HSE gives an Al antisite on the N site in wurtzite aluminium nitride (net spin 0 μB at charge +4 and 1 μB at charge +3) (remark: the same atoms are lower as another defect; one charge is never the lowest (negative U); an unsure charge correction; one vibration describes it poorly; such values missed their lab check) a Huang Rhys factor (charge +4, from the geometry of charge +3) of 42, an effective phonon energy (charge +4, along the +4/+3 configuration coordinate) of 31 meV, a Huang Rhys factor (charge +3, from the geometry of charge +4) of 43, an effective phonon energy (charge +3, along the +4/+3 configuration coordinate) of 23 meV, an emission width at 0 K (electron capture at charge +4) of 0.42 eV and an emission width at 0 K (hole capture at charge +3) of 0.43 eV.

r²SCAN predicts that the nonpolar orthorhombic Pbcn polymorph of HfO2 at cation fractions of 9.38% Al and 9.38% P (stress-free, one quasi-random Hf26Al3P3O64 cell) (remark: not checked against measurements) has an energy relative to the monoclinic phase of 117.7 meV per formula unit.

PBEsol (partly with r2SCAN force constants) + T-matrix and Boltzmann transport gives interstitial Ni in wurtzite GaN (space group P63mc) (neutral, averaged over directions) (remark: the same calculation in r2SCAN missed its lab check; rough, as an atom is too loosely held to be harmonic) a lattice thermal conductivity at 300 K (1e17 defects/cm³) of 224 W/(m K), a lattice thermal conductivity at 300 K (1e18 defects/cm³) of 217 W/(m K), a lattice thermal conductivity at 300 K (1e19 defects/cm³) of 175 W/(m K), a lattice thermal conductivity at 300 K (1e20 defects/cm³) of 72.5 W/(m K) and a lattice thermal conductivity at 300 K (1e21 defects/cm³) of 15.4 W/(m K).

HSE predicts that O_i in a-In-Ga-Zn-O (In:Ga:Zn = 4:1:1) (at a site where it rests at charge 0 as a peroxide ion, with O bonded to Ga at 2.00 Å, In at 2.26 Å, Zn at 2.30 Å, and O bonded to Zn at 1.99 Å, Ga at 2.03 Å, In at 2.28 Å) (remark: a learned potential made the glass; not checked against measurements, and a related check on crystals missed; the RPA puts such levels lower in energy; one site in one model; includes a lasting rearrangement of the glass) has a transition level below conduction band (0/-2) of 1.04 eV.

PBEsol on r2SCAN+rVV10 geometries predicts that a polar tetragonal (P4mm) BaTiO3(001) slab between the (001) faces of two short-circuited platinum electrodes (17 cation planes thick, ending in BaO, fcc Pt strained to fit the film, abrupt single-domain model, with Pb in place of all the outermost cations at its top interface, polarized toward the top interface) (remark: not checked against measurements) has an out-of-plane electric field in the film (negative if it opposes the polarization) of -0.3 MV/cm.

rev-vdW-DF2 gives an adatom of H on free-standing monolayer WSe2 (2H) under 2% biaxial compression (remark: the same atoms are lower as another defect; such values missed their lab check) a transition level above valence band (+1/0) of 0.55 eV, a transition level below conduction band (+1/0) of 1.00 eV, a transition level relative to the vacuum level (+1/0) of -4.69 eV, a transition level above valence band (0/-1) of 1.24 eV, a transition level below conduction band (0/-1) of 0.31 eV and a transition level relative to the vacuum level (0/-1) of -4.00 eV.

rev-vdW-DF2 gives CH3NC(CH3)NCH2 on Al/Ru-terminated RuAl(110) a shortest bond from adsorbate C to surface Ru of 2.15 Å, a shortest bond from adsorbate H to surface Ru of 1.85 Å, a shortest bond from adsorbate N to surface Al of 1.94 Å, a shortest bond from adsorbate N to surface Ru of 2.15 Å, a C-H bond length within the adsorbate of 1.20 Å and a longest C-N bond length within the adsorbate of 1.47 Å.

r²SCAN gives Be on Ga's site next to Ga on As's site in zinc-blende GaAs (space group F-43m) (charge -1, C3v symmetry, local vibrational mode: the highest of 2, 2-fold degenerate) a share of the mode's kinetic energy (on the defect's Be) of 0.93, a share of the mode's kinetic energy (on an As 2.21 Å from the defect's Be, the highest in share of 3 such) of 0.02, a share of the mode's kinetic energy (on an As 2.21 Å from the defect's Be, the 2nd highest in share of 3 such) of 0.02 and a share of the mode's kinetic energy (on an As 2.21 Å from the defect's Be, the 3rd highest in share of 3 such) of 0.02.

r2SCAN molecular dynamics gives a primary knock-on tungsten atom in tungsten(IV) sulfide (2H polytype, bonded to 6 S, 150-atom cell at 0 K, at r2SCAN+rVV10's lattice, kicked about 3° off [-1010], 38° from pointing at a bonded neighbour, on a line that passes 1.5 Å from the S atom 1.9 Å ahead) (remark: not checked against measurements) an energy stored in the relaxed damage (after a recoil of 35.7 eV) of 10.10 eV.

optB88-vdW//rev-vdW-DF2 gives Ru(C6H6)(tmm) adsorbed on Ru(0001) precovered with 7.5 CO per nm² (1.59 nm² cell, tmm: trimethylenemethane) (remark: the same calculation in rev-vdW-DF2 missed its lab check on clean surfaces) an adsorption energy (negative if bound) of -1.69 eV and a change in adsorption energy from the clean surface (positive if weaker) of -0.04 eV.

HSE predicts that the Si–Ta complex (Si_Hf–Ta_Hf) in ordered Hf0.5Zr0.5O2 (space group Pc) (polar orthorhombic phase, Hf and Zr in alternate (001) planes, charge 0, spin 1/2, about C1 symmetry, nucleus: Ta with 7 O at 1.95 to 2.39 Å, part of the defect and with the most spin) (remark: transition-metal guests' couplings missed their lab check; this charge is never the stable one; much of the isotropic part may be the PAW potential's error; the PAW potential made test molecules' isotropic parts too large; the orbital term is left out, and may be large; the isotropic part lacks core polarization; in a test radical the isotropic part was over 25% off the all-electron value) has a principal ¹⁸¹Ta hyperfine value (smallest in size) of -376 MHz, a principal ¹⁸¹Ta hyperfine value (middle in size) of -419 MHz and a principal ¹⁸¹Ta hyperfine value (largest in size) of -620 MHz.

GGA-PBEsol gives a kink in the B step (close-packed, with a triangular microfacet) on the (111) surface of Rh (space group Fm-3m) (unreconstructed, from the vicinal (17 19 9) surface with kinks 12.0 Å apart and terraces 7.7 Å wide, mean over the Rh atoms with 7 neighbours within 3.20 Å) an outward displacement from the bulk site (normal to the vicinal surface) of -0.13 Å, a mean change in its bond lengths from the bulk of -2.0 % and a centre of its occupied d states (relative to the Fermi level) of -2.36 eV.

HSE gives a Si vacancy near the SiO2/4H-SiC(1-100) interface (5.5 Å into the 4H-SiC from interface 1, at a site bonded to 4 C) (remark: one site in one model; the defect moves or rebonds away from this site; this method missed its lab check) a vertical level above valence band of 4H-SiC (charge +2 to +1) of 1.62 eV, a relaxation energy after the vertical transition (charge +2 to +1) of 0.36 eV, a vertical level above valence band of 4H-SiC (charge +1 to +2) of 0.89 eV, a relaxation energy after the vertical transition (charge +1 to +2) of 0.37 eV and a mass-weighted displacement ΔQ between the charge states (+2/+1) of 0.8 amu^½ Å.

r²SCAN gives fluorine incorporated in place of oxygen in the amorphous InGaZnO4 network (at an O site originally bonded to Ga at 1.92 Å, Zn at 2.00 Å, Ga at 2.11 Å, In at 2.25 Å) (remark: a learned potential made the glass; not checked against measurements; one site in one model) a Fermi level, counted upwards from the conduction band minimum, at which the ion takes two electrons and parts into a neutral O vacancy and a distant ion (charge +1) of 1.09 eV.

DD-PBE0 on HSE06 geometries gives B on C's site next to O on C's site in C (space group Fd-3m) (charge 0, spin 1/2, about Cs symmetry, nucleus: O with 2 C at 1.48 Å and 1 B at 1.58 Å, part of the defect, 2.1 Å from the atom with the most spin) an isotropic ¹⁷O hyperfine coupling a of -169 MHz, an axial ¹⁷O hyperfine coupling b (A∥ = a + 2b) of -13.3 MHz, a quadrupole coupling eQVzz/h of ¹⁷O of 11.5 MHz and a net spin on the atom (in its Voronoi cell) of 0.092 electrons.

rev-vdW-DF2 gives scission of Si3H8* into SiH3SiH2* and SiH3* on Si-terminated TiSi2 (111) in the C54 structure, precovered with 3.7 N(CH3)2 per nm² (1.36 nm² cell) (remark: the layer rearranges into a higher form than its reference, and a lower one may exist; a lower path, on which other bonds change too, may exist) a Si-Si distance in the transition state (breaking bond) of 2.97 Å, a magnitude of the transition state's imaginary frequency (rigid slab) of 109 cm-1, a net Bader charge on the adsorbate in the transition state of -0.49 e and a zero-point correction to the forward barrier of 0.00 eV.